DFT results

Formula & Symmetry & Case & measured & Method & Remark & Result \\
\hline
ordered ThNBr0.5Cl0.5 & P21/m, no. 11 & -3% biaxial strain in the (001) plane & - & r2SCAN+rVV10 & - & hole mass (harmonic mean over directions) 1.213 m_e; energy relative to the unstrained cell 18.24 meV/atom; mean in-plane stress, positive in tension -5.088 GPa \\
SnGe2SeTe2 & P3m1, no. 156 & +3.6% shear strain between [0001] and [1-100] & - & WC & doubtful: the gap is so narrow that the bands may be crossed or inverted & calculated smallest direct gap 0.125 eV \\
ZrS2 (zirconium sulfide) & Pca21, no. 29 & - & ZrS2 (α, P-3m1): formation enthalpy -1.9948 eV/atom (298 K) & SCAN & doubtful: it includes the strain energy of another functional's geometry & formation energy -1.71 eV per atom \\
Ba2OsAlSe6 (barium osmium aluminum selenide) & Fm-3m, no. 225 & - & - & r²SCAN & - & Poisson's ratio (Hill average) 0.340; longitudinal speed of sound in a polycrystal 3.930 km/s; transverse speed of sound in a polycrystal 1.935 km/s; elastic Debye temperature 220.7 K \\
HfTi3O8 & Immm & +0.75% biaxial strain in the (001) plane & - & GLLB-SC & - & hole mass (harmonic mean over directions) 2.322 m_e \\
In2AlAs2Sb & Imm2 & - & - & PBE0@PBE & - & calculated smallest direct gap 1.327 eV \\
Ba2VIrO6 (barium vanadium iridium oxide) & Fm-3m, no. 225 & - & - & PBE+U & - & volume 12.9 Å³ per atom \\
Hg3Zn3S5Se & P3m1, no. 156 & - & - & PET-OMat-S (machine-learned potential) & - & elastic constant C44 20.76 GPa \\
PbCdSe2 & R-3m & - & - & PBEsol & - & volume 25.3 Å³ per atom \\
ordered Sn0.5GeSi1.5N4 & Pm, no. 6 & -2.4% biaxial strain in the (001) plane & - & PBEsol & - & calculated smallest direct gap 2.428 eV \\
Ba2ZnBi2 & Ibam & +1.5% biaxial strain in the (010) plane & - & PBE & - & longest distance from Zn to its first shell of neighbours 2.909 Å; strain normal to the (010) plane -0.628 % \\
ordered Cs0.5Rb0.5Cl0.75Br0.25 & P4mm, no. 99 & +1.6% biaxial strain in the (100) plane, other dimensions held & - & PET-MAD-S 1.6 (machine-learned potential) & - & energy relative to the unstrained cell 2.103 meV/atom; mean in-plane stress, positive in tension 0.589 GPa \\
Ca2PCl & P3m1 & - & - & PET-MAD-S 1.6 (machine-learned potential) & without LO-TO splitting & highest zone-center phonon frequency 273 cm⁻¹ \\
ordered ZrSe1.5Te0.5 & - & 2D form & - & LDA & - & calculated band gap 0.00 eV \\
ordered GeS0.5Te0.5 & P4/mmm, no. 123 & - & - & PBEsol & - & volume 22.7 Å³ per atom \\
ordered Sn0.5Si0.5C & P-4m2, no. 115 & -1% biaxial strain in the (100) plane & - & PBEsol & - & static dielectric constant 12.2 \\
Cd3SeTe2 & Imm2 & - & - & HSE06@PBE & - & calculated smallest direct gap 1.271 eV \\
BiSb (bismuth antimonide) & P2/c, no. 13 & - & - & AM05 & - & volume 33.5 Å³ per atom \\
Mo4SeS & P3m1 & on the lattice of Bi4SeS & - & LDA & - & density of states within about 0.4 eV of the Fermi level 0.780 states/eV per atom \\
Hf2ZrS3Se3 & P3m1, no. 156 & +1.5% biaxial strain in the (0001) plane, other dimensions held & - & r2SCANh & - & calculated band gap 1.21 eV \\
ordered W0.25Mo0.75SSe & Pm, no. 6 & - & - & rev-vdW-DF2 & - & volume 19.2 Å³ per atom \\
ordered MoS0.25Se1.75 & P3m1, no. 156 & +0.5% biaxial strain in the (0001) plane & - & LDA & doubtful & mean electron effective mass 0.61 electron masses \\
WSeTe & - & sheet & - & PET-OMAD-S (machine-learned potential) & - & mean in-plane Young's modulus of the sheet 107.4 N/m \\
KYCd2Cl8 (potassium yttrium cadmium chloride) & Cm, no. 8 & - & - & PET-OMAD-S+D3(BJ) (machine-learned potential) & - & volume 25.8 Å³ per atom \\
NbSiC2 & P63mc, no. 186 & - & - & PBEsol & - & volume 12.2 Å³ per atom \\
BaSrTi2O6 & R3m & -1.6% biaxial strain in the (0001) plane & - & optB88-vdW & doubtful & hole mass (harmonic mean over directions) 1.223 m_e \\
BiIn2GaO6 (bismuth indium gallium oxide) & R3, no. 146 & - & - & LDA & - & volume 12.2 Å³ per atom \\
ThIr2Si2 (thorium iridium silicide) & P4/nmm, no. 129 & +3% biaxial strain in the (001) plane & - & r²SCAN & - & lowest optical phonon at the zone centre (negative if imaginary) 68.71 cm⁻¹ \\
Ni4GeSi3 & Pm & +1.2% biaxial strain in the (001) plane & - & PET-OMat-S (machine-learned potential) & - & volume 12.6 Å³ per atom \\
Fe2NiPtB4 (iron nickel platinum boride) & Pm, no. 6 & - & - & PBEsol & - & density of states within about 0.2 eV of the Fermi level 0.362 states/eV per atom; spin polarisation near the Fermi level -30.94 %; largest spin moment on one atom 0.440 μB \\
Ba3PbTa2O9 (barium lead tantalum oxide) & P-3m1, no. 164 & - & - & MACE-MPA-0 (machine-learned potential) & - & lowest optical phonon at the zone centre (negative if imaginary) -101.1 cm⁻¹ \\
ordered SnS0.5Se0.25Te0.25 & C2/m, no. 12 & -0.5% biaxial strain in the (100) plane & - & r²SCAN & - & lattice constant a 14.17 Å; lattice constant b 4.228 Å; lattice constant c 7.285 Å; density 5.751 g/cm³; mean distance to the nearest neighbour 2.911 Å; shortest distance from Te to its first shell of neighbours 3.084 Å \\